Simulation summary

Calculations on interstitial H in amorphous In-Ga-Zn oxide (In:Ga:Zn = 1:3:2) (168-atom sample no. 2, Fermi level at the conduction band minimum, against ½H2) with HISS (remark: a learned potential made the glass; not checked against measurements) yield a lowest defect formation energy over all sites, charge state +1 of -0.31 eV and an energy of formation at the most favourable site (charge -1, only the hydride included at -1) of 0.34 eV.

With DD-PBE0, we obtain for an O vacancy in amorphous In-Zn oxide (In:Zn = 2:1) (168-atom sample no. 7, Fermi level at the conduction band minimum, against ½O2) (remark: a learned potential made the glass; not checked against measurements) a lowest defect formation energy over all sites, charge state +2 of 2.00 eV and a lowest defect formation energy over all sites, charge state 0 of 2.26 eV.

With HSE06, we obtain for H interstitial in 4:1:1 (In:Ga:Zn) amorphous In-Ga-Zn oxide (sample #5 (174 atoms), Fermi level at the CBM, relative to ½H2) (remark: a learned potential made the glass; not checked against measurements; corrected for the glass's own relaxation) a lowest defect formation energy over all sites, charge state +1 of -1.20 eV.

With HSE06, we obtain for O-site vacancy in amorphous quaternary In–Ga–Zn–O, In:Ga:Zn = 2:3:1 (sample #5 (174 atoms), Fermi level at the CBM, relative to ½O2) (remark: a learned potential made the glass; not checked against measurements) a lowest defect formation energy over all sites, charge state +2 of 2.09 eV and a lowest defect formation energy over all sites, charge state 0 of 2.71 eV.